crystal, symmetry, system, observed, theory, result
Ti6CO2, P-31m, (2-1-12) surface, -, r2SCAN, work function Φ 3.44 eV
La5GeTe4, I4/m, -, -, r2SCAN+rVV10, formation energy -1.74 eV atom⁻¹
Be3Te4Zn, P-43m, chlorine atom occupying a tellurium lattice site (ClTe), -, the study of a defect in HSE06 (with r2SCAN's lattice and size correction), "HSE06 donor charge transition level below the conduction band minimum 0.88 eV; defect acceptor charge transition level (CTL) relative to E_V from the HSE06 hybrid functional 1.81 eV; HSE06 trap depth of the deepest defect level, relative to the nearest band edge 0.88 eV"
Ag40Au15Hg, P1, -, -, r2SCAN, formation energy -0.05 eV atom⁻¹
HfN6Ti4, C2/m, "neutral nitrogen vacancy defect (VN), N-rich", -, r2SCAN, formation enthalpy 2.70 eV
Hf2MgNi9, P4/mmm, -, -, r2SCAN, total magnetic moment per atom 0.10 μB per atom
zinc-blende BeS, F-43m, Sn on Be's site, -, "the study of a defect (r2SCAN, against HSE06's band edges)", mid-gap defect formation energy in the most favourable chemical-potential limit 2.98 eV
LiMo2O4, Imma, -, -, r2SCAN+U, compression modulus 91 GPa
SrCa2P2, P-3m1, (10-12) surface, -, r2SCAN, specific surface energy 0.69 J/m^2
bismuth iridate, Fd-3m, -, -, r2SCAN+rVV10, volumetric mass density 11.11 g cm⁻³; formation energy ΔE_cp relative to the most competing phases -12 meV per atom; cohesive energy (E_coh) 4.82 eV atom⁻¹; density of states at the Fermi energy 0.36 per eV per atom
AuLa4Ni3, Pmm2, -, -, r2SCAN, compression modulus 62 GPa
zinc-blende gallium nitride, F-43m, -, "GaN (P63mc): formation enthalpy = -37.7 kcal/mol (standard heat of formation extracted from N2 equilibrium pressure curve, equilibrium N2 pressure)", r2SCAN, formation energy -0.62 eV atom⁻¹
chalcopyrite AsGa2Sb, -, -, -, r2SCAN+rVV10, volumetric mass density 5.51 g cm⁻³; formation energy ΔE_cp relative to the most competing phases 17 meV per atom; cohesive energy (E_coh) 3.29 eV atom⁻¹
CoGeSc2Si, C2/m, -, -, r2SCAN, volumetric mass density 5.05 g cm⁻³; formation energy ΔE_cp relative to the most competing phases 3 meV per atom; cohesive energy (E_coh) 5.09 eV atom⁻¹; density of states at the Fermi energy 0.54 per eV per atom
lead metaniobate, C2/c, -, -, r2SCAN, compression modulus 105 GPa
Ti2Cu3, P4/nmm, (110) surface, -, r2SCAN, r²SCAN adsorption energy of H -0.767 eV